DFT results

With HSE06 ΔSCF on r2SCAN geometries, we obtain for a Ga atom (with a share of the trapped electrons; neighbours O at 1.86, 1.93 and 1.94 Å; nearest metal Ga at 2.51 Å; 2.6 Å from the defect) at interstitial H (charge -1; as a hydroxyl; nearest metals Zn at 2.5 Å, Ga at 2.5 Å, Ga at 2.5 Å, Ga at 2.6 Å and Ga at 2.8 Å) in a-GaZnO (Ga:Zn = 5:1) (remark: not checked against measurements; a learned potential made the glass; metals trap two of the electrons; includes a lasting rearrangement of the glass; without the cell's charged background, about 0.2 eV higher per unit of positive charge) a Ga 2p binding energy relative to the average for gallium in the defect-free film of -0.21 eV.

Calculations on a Ga atom (with a share of the trapped electrons; neighbours O at 1.85 and 1.95 Å; nearest metal Zn at 2.43 Å; 3.57 Å from the defect) at interstitial H (charge -1; as a hydroxyl; nearest metals Ga at 2.4 Å, Zn at 2.4 Å, Zn at 2.5 Å, Ga at 3.0 Å and Ga at 3.4 Å) in a-GaZnO (Ga:Zn = 2:1) with LAK ΔSCF on r2SCAN geometries (remark: not checked against measurements; a learned potential made the glass; metals trap two of the electrons; includes a lasting rearrangement of the glass; without the cell's charged background, about 0.2 eV higher per unit of positive charge) yield a Ga 2p binding energy relative to the average for gallium in the defect-free film of -0.46 eV.

With HSE06 ΔSCF on r2SCAN geometries, we obtain for the (Ga_Si + H_i) complex in 4H-SiC (4H polytype, charge 0, on the Si site with 4 C at 1.89 to 1.90 Å, atom: Ga with 1 H at 1.70 Å and 4 C at 1.92 to 2.45 Å, part of the defect) (remark: such values missed their lab check, which had only other elements) a Ga 2p XPS chemical shift vs. Ga on the Si site (q = -1) of 1.33 eV.

Calculations on a Ga atom (neighbours O at 1.86, 1.88, 1.89 and 2.05 Å; H at 1.70 Å; nearest metal Ga at 2.78 Å; 1.7 Å from the defect) at an O vacancy holding one H (charge +1; as H on metal; the missing O was bonded to 1 In and 3 Ga; nearest metals Ga at 1.9 Å, Ga at 1.9 Å, Ga at 2.2 Å, In at 2.3 Å and Ga at 3.4 Å) in a-InGaO (In:Ga = 1:2) with r2SCAN ΔSCF (remark: not checked against measurements; a learned potential made the glass; without the cell's charged background, about 0.2 eV higher per unit of positive charge) yield a Ga 2p binding energy relative to the average for gallium in the defect-free film of -0.01 eV.

Calculations on a Ga atom (neighbours O at 1.83, 1.85 and 1.86 Å; H at 1.57 Å; nearest metal Zn at 3.01 Å; 1.57 Å from the defect) at an O vacancy with one H 3.1 Å away (charge -1; as H on metal; the missing O was bonded to 3 Ga; the metals nearest to the vacant site are Ga at 1.6 Å, Ga at 2.3 Å, Ga at 2.6 Å, Ga at 3.0 Å and Zn at 3.2 Å) in non-crystalline In–Ga–Zn oxide with [In]:[Ga]:[Zn] = 1:4:1 with HSE06 ΔSCF on r2SCAN geometries (remark: not checked against measurements; a learned potential made the glass; it may ionize in a larger cell; metals trap two of the electrons, and in HSE06 such forms are almost never as stable as charge +1; includes a lasting rearrangement of the glass; without the cell's charged background, about 0.2 eV higher per unit of positive charge) yield a Ga 2p binding energy relative to the average for gallium in the defect-free film of -0.40 eV.

Calculations on a Ga atom (neighbours O at 1.83, 1.84 and 1.87 Å; H at 1.62 Å; nearest metal Ga at 3.08 Å; 1.62 Å from the defect) at interstitial H (charge -1; as H on metal; nearest metals Ga at 1.6 Å, In at 2.0 Å, In at 3.3 Å, Ga at 3.4 Å and Ga at 3.5 Å) in amorphous In-Ga oxide (In:Ga = 1:5) with HSE06 ΔSCF on r2SCAN geometries (remark: not checked against measurements; a learned potential made the glass; usually not the lowest form at this charge; without the cell's charged background, about 0.2 eV higher per unit of positive charge) yield a Ga 2p binding energy relative to the average for gallium in the defect-free film of -0.21 eV.

Calculations on a Ga atom (bonded to 3 N at 1.86 to 1.87 Å; 2.4 Å from the defect's centre; 0.8 Å into the GaN from the interface at the Ga face (0001) of GaN) at an N vacancy (charge +3; 1.6 Å into the GaN from the interface at the Ga face (0001) of GaN) in a stack of pseudomorphic Al0.25Ga0.75N/GaN(0001) with r2SCAN ΔSCF on HSE06 geometries (remark: atoms' shifts narrowly missed their lab check; one small model of the interface; the alloy is an ordered stand-in; a final state kept from drawing electrons into an empty level) yield a change in the same atom's Ga 2p binding energy on introducing the defect of 1.79 eV.

Calculations on Ga on Si's site next to interstitial Ni in diamond cubic Si in Fd-3m (charge -1, atom: Ga with 4 Si at 2.39 Å and 1 Ni at 3.06 Å, part of the defect) with r2SCAN ΔSCF (remark: such values missed their lab check, which had only other elements; one k-point can split like atoms by about 0.3 eV) yield a Ga 2p XPS chemical shift vs. Ga on the Si site (q = -1) of 0.07 eV, an initial-state Ga 2p binding-energy shift with respect to the Ga_Si defect with charge -1 of 0.08 eV and a core-hole screening contribution to the Ga 2p binding-energy shift with respect to substitutional Ga_Si with charge -1 of -0.01 eV.

With LAK ΔSCF on r2SCAN geometries, we obtain for a Ga atom (with a share of the trapped electrons; neighbours O at 1.94, 1.95, 1.97 and 2.19 Å; nearest metal In at 2.81 Å; 1.69 Å from the defect) at an O vacancy with one H 2.6 Å away (charge -1; as H on metal; the missing O was bonded to 3 In and 1 Zn; the metals nearest to the vacant site are Ga at 1.7 Å, In at 1.7 Å, In at 2.5 Å, In at 2.9 Å and Zn at 3.2 Å) in non-crystalline In–Ga–Zn oxide with [In]:[Ga]:[Zn] = 4:1:1 (remark: not checked against measurements; a learned potential made the glass; metals trap two of the electrons, and in HSE06 such forms are almost never as stable as charge +1; without the cell's charged background, about 0.2 eV higher per unit of positive charge) a Ga 2p binding energy relative to the average for gallium in the defect-free film of -0.45 eV.

Calculations on the (Be_Ga + Te_As) complex in zinc-blende GaAs (charge 0, atom: Ga with 3 As at 2.43 Å and 1 Te at 2.67 Å, 2.7 Å from the defect) with PBEsol ΔSCF on r2SCAN geometries (remark: such values missed their lab check, which had only other elements; one k-point can split like atoms by about 0.3 eV) yield a change in gallium 2p binding energy from its perfect-crystal value of 0.20 eV.

Calculations on a Ga atom (with a share of the trapped electrons; neighbours O at 1.87, 1.90 and 1.92 Å; nearest metal Zn at 2.32 Å; 4.51 Å from the defect) at interstitial H (charge -1; as a hydroxyl; nearest metals Zn at 2.3 Å, Zn at 2.4 Å, Ga at 2.6 Å, Zn at 2.9 Å and Ga at 2.9 Å) in a-GaZnO (Ga:Zn = 1:1) with HSE06 ΔSCF on r2SCAN geometries (remark: not checked against measurements; a learned potential made the glass; metals trap two of the electrons; includes a lasting rearrangement of the glass; without the cell's charged background, about 0.2 eV higher per unit of positive charge) yield a Ga 2p binding energy relative to the average for gallium in the defect-free film of -0.52 eV.

With HSE06 ΔSCF, we obtain for a Ga atom (bonded to 4 N at 1.85 to 1.99 Å; 2.5 Å from the defect's centre; 1.6 Å into the GaN from the interface at the N face (000-1) of GaN) at a Si dangling bond (backed by three N) (charge +1; 0.6 Å into the amorphous Si3N4 from the interface at the N face (000-1) of GaN) in a stack of Si3N4/GaN (polar faces) (remark: atoms' shifts narrowly missed their lab check; one small model of the interface) a ΔBE(Ga 2p) vs. the interior average of defect-free GaN of 0.93 eV.

With r2SCAN ΔSCF on HSE06 geometries, we obtain for a Ga atom (bonded to 4 O at 1.77 to 1.94 Å; 2.7 Å from the defect's centre; 0.5 Å into the amorphous InGaZnO4 from the interface) at an O vacancy (charge +2; 0.2 Å into the amorphous InGaZnO4 from the interface) in a stack of amorphous Al2O3 on an amorphous InGaZnO4 substrate (remark: atoms' shifts narrowly missed their lab check; one small model of the interface; includes a wider rearrangement of the stack; not converged with the cell's size) a Ga 2p binding energy shift relative to the average inside the defect-free amorphous InGaZnO4 of 0.73 eV.

With r2SCAN ΔSCF, we obtain for a Ga atom (with a share of the trapped electrons; neighbours O at 1.83, 1.88 and 1.95 Å; nearest metal In at 2.63 Å; 2.48 Å from the defect) at an O vacancy (charge 0; the missing O was bonded to 1 In, 1 Ga and 1 Zn; nearest metals Zn at 2.1 Å, In at 2.3 Å, Ga at 2.5 Å, Ga at 2.6 Å and Zn at 3.2 Å) in non-crystalline In–Ga–Zn oxide with [In]:[Ga]:[Zn] = 3:2:1 (remark: not checked against measurements; a learned potential made the glass) a Ga 2p binding energy relative to the average for gallium in the defect-free film of -0.23 eV.

Calculations on a Ga atom (bonded to 4 O at 1.78 to 1.92 Å; 2.6 Å from the defect's centre; 0.9 Å into the amorphous In3GaZn2O8 from the interface) at an O vacancy with added H (charge +3; 0.9 Å into the amorphous In3GaZn2O8 from the interface) in a stack of amorphous Al2O3 on an amorphous In3GaZn2O8 substrate with HSE06 ΔSCF (remark: atoms' shifts narrowly missed their lab check; one small model of the interface; includes a wider rearrangement of the stack; atoms move off their sites; the passivant doesn't stay bonded at the defect) yield a change in the same atom's Ga 2p binding energy on introducing the defect of 1.03 eV.

With HSE06 ΔSCF on r2SCAN geometries, we obtain for a Ga atom (neighbours O at 1.86, 1.93, 2.01 and 2.02 Å; H at 1.64 Å; nearest metal Zn at 3.11 Å; 1.64 Å from the defect) at interstitial H (charge -1; as H on metal; nearest metals Ga at 1.6 Å, In at 2.2 Å, Zn at 2.6 Å, Zn at 2.7 Å and Ga at 3.6 Å) in amorphous In-Ga-Zn oxide (In:Ga:Zn = 1:1:2) (remark: not checked against measurements; a learned potential made the glass; usually not the lowest form at this charge; includes a lasting rearrangement of the glass; without the cell's charged background, about 0.2 eV higher per unit of positive charge) a Ga 2p binding energy relative to the average for gallium in the defect-free film of -0.22 eV.